formula  symmetry  theory  remark  bulk-to-shear modulus ratio  longitudinal wave velocity [km s⁻¹]  transverse speed of sound [km s⁻¹]  vm [km s⁻¹]  Debye temperature θD [K]  lower limit of lattice thermal conductivity [W/(m·K)]
Ti₃Ni₄  R3̄  r2SCAN meta-GGA  metallic, and in good metals electrons carry most of the heat  4.50  5.79  2.40  2.71  345  1.1